Q: What does r2SCAN meta-GGA give for an In atom (bonded to 6 O; to 5 O without the defect; 2.88 Å from the defect) at interstitial H (charge -1; as a hydroxyl; nearest metals In at 2.6 Å, In at 2.7 Å, In at 2.7 Å, In at 2.7 Å and In at 2.9 Å) in In2O3 with an amorphous structure (remark: not checked against measurements; a learned potential made the glass; it may ionize in a larger cell; metals trap two of the electrons, and in HSE06 such forms are almost never as stable as charge +1; without the cell's charged background, about 0.2 eV higher per unit of positive charge; with the core hole its sign may differ)?
A: The initial-state contribution to the In 1s binding energy shift from the average over In atoms in the defect-free film is 0.06 eV and the initial-state contribution to the In 1s binding energy shift, referenced to the same atom with no defect present is 0.02 eV.

Q: What does r2SCAN meta-GGA give for an In atom (bonded to 5 O; to 4 O without the defect; 3.63 Å from the defect) at interstitial H (charge -1; as H on metal; nearest metals Zn at 1.7 Å, Zn at 1.7 Å, Zn at 2.5 Å, Zn at 2.7 Å and In at 3.0 Å) in amorphous In-Ga-Zn oxide (In:Ga:Zn = 2:1:3) (remark: not checked against measurements; a learned potential made the glass; usually not the lowest form at this charge; includes a lasting rearrangement of the glass; without the cell's charged background, about 0.2 eV higher per unit of positive charge; with the core hole its sign may differ)?
A: The initial-state contribution to the In 1s binding energy shift from the average over In atoms in the defect-free film is 0.66 eV and the initial-state contribution to the In 1s binding energy shift, referenced to the same atom with no defect present is -0.08 eV.

Task: estimate the r2SCAN meta-GGA result for an In atom (bonded to 5 O; to 6 O without the defect; 2.12 Å from the defect) at an O vacancy (charge 0; the missing O was bonded to 4 In; nearest metals In at 1.4 Å, In at 2.1 Å, In at 2.2 Å, In at 2.5 Å and In at 3.8 Å) in amorphous In-Ga-Zn oxide (In:Ga:Zn = 10:1:1) (remark: not checked against measurements; a learned potential made the glass; it may ionize in a larger cell; with the core hole its sign may differ).
Answer: initial-state contribution to the In 1s binding energy shift from the average over In atoms in the defect-free film 0.42 eV and initial-state contribution to the In 1s binding energy shift, referenced to the same atom with no defect present 0.23 eV

Q: What does r2SCAN meta-GGA give for an In atom (bonded to 5 O; 3.97 Å from the defect) at interstitial H (charge +1; as a hydroxyl; nearest metals Zn at 2.4 Å, In at 2.5 Å, In at 2.6 Å, In at 2.7 Å and In at 3.0 Å) in amorphous 5:1:6 indium-gallium-zinc oxide (remark: not checked against measurements; a learned potential made the glass; the structure isn't a minimum in HSE06; without the cell's charged background, about 0.2 eV higher per unit of positive charge; with the core hole its sign may differ)?
A: The initial-state contribution to the In 1s binding energy shift from the average over In atoms in the defect-free film is 0.30 eV and the initial-state contribution to the In 1s binding energy shift, referenced to the same atom with no defect present is -0.12 eV.

Q: What does r2SCAN meta-GGA give for an In atom (bonded to 5 O; 3.40 Å from the defect) at an O vacancy (charge 0; the missing O was bonded to 2 In and 1 Zn; nearest metals In at 1.2 Å, In at 2.1 Å, Zn at 2.2 Å, Zn at 3.1 Å and In at 3.4 Å) in a-In-Zn-O (cation ratio In:Zn = 5:1) (remark: not checked against measurements; a learned potential made the glass; with the core hole its sign may differ)?
A: The initial-state contribution to the In 1s binding energy shift from the average over In atoms in the defect-free film is 0.37 eV and the initial-state contribution to the In 1s binding energy shift, referenced to the same atom with no defect present is -0.04 eV.

Task: estimate the r2SCAN meta-GGA result for an In atom (bonded to 6 O; 3.85 Å from the defect) at an O vacancy holding one H (charge -1; as H on metal; the missing O was bonded to 3 In and 1 Ga; nearest metals In at 1.9 Å, In at 2.0 Å, Ga at 2.1 Å, In at 2.7 Å and Ga at 3.7 Å) in a-In-Ga-O (cation ratio In:Ga = 3:1) (remark: not checked against measurements; a learned potential made the glass; it may ionize in a larger cell; metals trap two of the electrons, and in HSE06 such forms are almost never as stable as charge +1; without the cell's charged background, about 0.2 eV higher per unit of positive charge; with the core hole its sign may differ).
Answer: initial-state contribution to the In 1s binding energy shift from the average over In atoms in the defect-free film -0.39 eV and initial-state contribution to the In 1s binding energy shift, referenced to the same atom with no defect present -0.18 eV

Q: What does r2SCAN meta-GGA give for an In atom (bonded to 5 O and 1 H; to 6 O without the defect; 2.28 Å from the defect) at an O vacancy holding two H (charge +2; as one H on metal and a hydroxyl; the missing O was bonded to 4 In; nearest metals In at 2.1 Å, In at 2.3 Å, In at 2.3 Å, In at 2.6 Å and Ga at 3.5 Å) in amorphous 3:1:2 indium-gallium-zinc oxide (remark: not checked against measurements; a learned potential made the glass; without the cell's charged background, about 0.2 eV higher per unit of positive charge; with the core hole its sign may differ)?
A: The initial-state contribution to the In 1s binding energy shift from the average over In atoms in the defect-free film is 0.40 eV and the initial-state contribution to the In 1s binding energy shift, referenced to the same atom with no defect present is 0.42 eV.

Q: What does r2SCAN meta-GGA give for an In atom (bonded to 4 O; to 5 O without the defect; 2.41 Å from the defect) at an O vacancy with one H 2.2 Å away (charge -1; as H on metal; the missing O was bonded to 2 In and 1 Zn; the metals nearest to the vacant site are In at 1.6 Å, Zn at 1.7 Å, In at 2.4 Å, Ga at 3.3 Å and In at 3.5 Å) in amorphous 3:1:1 indium-gallium-zinc oxide (remark: not checked against measurements; a learned potential made the glass; it may ionize in a larger cell; metals trap two of the electrons, and in HSE06 such forms are almost never as stable as charge +1; without the cell's charged background, about 0.2 eV higher per unit of positive charge; with the core hole its sign may differ)?
A: The initial-state contribution to the In 1s binding energy shift from the average over In atoms in the defect-free film is 0.26 eV and the initial-state contribution to the In 1s binding energy shift, referenced to the same atom with no defect present is 0.48 eV.

Q: What does r2SCAN meta-GGA give for an In atom (bonded to 6 O; 3.16 Å from the defect) at an O vacancy (charge 0; the missing O was bonded to 1 Ga and 3 Zn; nearest metals Zn at 1.6 Å, Ga at 1.7 Å, Zn at 2.3 Å, Zn at 2.5 Å and In at 3.2 Å) in amorphous 3:2:1 indium-gallium-zinc oxide (remark: not checked against measurements; a learned potential made the glass; with the core hole its sign may differ)?
A: The initial-state contribution to the In 1s binding energy shift from the average over In atoms in the defect-free film is 0.00 eV and the initial-state contribution to the In 1s binding energy shift, referenced to the same atom with no defect present is -0.02 eV.

Task: estimate the r2SCAN meta-GGA result for an In atom (bonded to 6 O; 3.22 Å from the defect) at interstitial H (charge +1; as a hydroxyl; nearest metals Ga at 2.4 Å, Ga at 2.5 Å, Ga at 2.5 Å, Ga at 2.6 Å and In at 3.2 Å) in a-In-Ga-O (cation ratio In:Ga = 1:1) (remark: not checked against measurements; a learned potential made the glass; without the cell's charged background, about 0.2 eV higher per unit of positive charge; with the core hole its sign may differ).
Answer: initial-state contribution to the In 1s binding energy shift from the average over In atoms in the defect-free film -0.38 eV and initial-state contribution to the In 1s binding energy shift, referenced to the same atom with no defect present 0.19 eV

Q: What does r2SCAN meta-GGA give for an In atom (bonded to 6 O; 3.37 Å from the defect) at interstitial H (charge -1; as H on metal; nearest metals Zn at 1.8 Å, In at 2.0 Å, Zn at 2.8 Å, Zn at 3.0 Å and In at 3.0 Å) in amorphous In-Zn oxide (In:Zn = 1:2) (remark: not checked against measurements; a learned potential made the glass; usually not the lowest form at this charge; without the cell's charged background, about 0.2 eV higher per unit of positive charge; with the core hole its sign may differ)?
A: The initial-state contribution to the In 1s binding energy shift from the average over In atoms in the defect-free film is -0.26 eV and the initial-state contribution to the In 1s binding energy shift, referenced to the same atom with no defect present is -0.13 eV.

Task: estimate the r2SCAN meta-GGA result for an In atom (bonded to 6 O; 2.62 Å from the defect) at interstitial H (charge +1; as a hydroxyl; nearest metals Ga at 2.5 Å, In at 2.6 Å, In at 2.6 Å, In at 2.9 Å and In at 3.1 Å) in amorphous 5:1:3 indium-gallium-zinc oxide (remark: not checked against measurements; a learned potential made the glass; without the cell's charged background, about 0.2 eV higher per unit of positive charge; with the core hole its sign may differ).
Answer: initial-state contribution to the In 1s binding energy shift from the average over In atoms in the defect-free film 0.20 eV and initial-state contribution to the In 1s binding energy shift, referenced to the same atom with no defect present 0.28 eV

Task: estimate the r2SCAN meta-GGA result for an In atom (bonded to 6 O; to 5 O without the defect; 2.50 Å from the defect) at interstitial H (charge -1; as a hydroxyl; nearest metals Zn at 2.3 Å, In at 2.5 Å, In at 2.7 Å, In at 2.8 Å and In at 2.9 Å) in a-In-Zn-O (cation ratio In:Zn = 2:1) (remark: not checked against measurements; a learned potential made the glass; it may ionize in a larger cell; metals trap two of the electrons, and in HSE06 such forms are almost never as stable as charge +1; without the cell's charged background, about 0.2 eV higher per unit of positive charge; with the core hole its sign may differ).
Answer: initial-state contribution to the In 1s binding energy shift from the average over In atoms in the defect-free film -0.25 eV and initial-state contribution to the In 1s binding energy shift, referenced to the same atom with no defect present -0.18 eV

Q: What does r2SCAN meta-GGA give for an In atom (with a share of the trapped electrons; neighbours O at 2.12, 2.13, 2.25, 2.28 and 2.37 Å; nearest metal In at 2.80 Å; 2.38 Å from the defect) at an O vacancy with one H 3.0 Å away (charge -1; as H on metal; the missing O was bonded to 2 In and 1 Zn; the metals nearest to the vacant site are In at 1.4 Å, In at 2.4 Å, Zn at 2.6 Å, Ga at 3.1 Å and In at 3.7 Å) in amorphous InGaZnO4 of low density (4.75 g/cm³) (remark: not checked against measurements; a learned potential made the glass; metals trap two of the electrons, and in HSE06 such forms are almost never as stable as charge +1; without the cell's charged background, about 0.2 eV higher per unit of positive charge; with the core hole its sign may differ)?
A: The initial-state contribution to the In 1s binding energy shift from the average over In atoms in the defect-free film is 0.21 eV and the initial-state contribution to the In 1s binding energy shift, referenced to the same atom with no defect present is -0.01 eV.